Simulation summary

trigonal ordered MoS0.75Se0.75Te0.5 (space group P3m1, #156) ((0001) in-plane biaxial strain of +1.6%) was studied in PBE+D3(BJ), where its εzz (z normal to the (0001) plane) equals -0.611 %.
rhombohedral ordered NiGe0.25Si0.75 (space group R3, #146) ((0001) in-plane biaxial strain of +1.5%) was studied in GGA-PBEsol, where its εzz (z normal to the (0001) plane) equals -1.613 %.
trigonal K2BaMgP2O8 (space group P-3m1, #164) ((0001) in-plane biaxial strain of -1%) was studied in r²SCAN, where its εzz (z normal to the (0001) plane) equals 0.418 %.
trigonal NbWMo2S8 (space group P3m1, #156) ((0001) in-plane biaxial strain of +1.5%) was studied in PBE+D3(BJ), where its εzz (z normal to the (0001) plane) equals -0.432 %.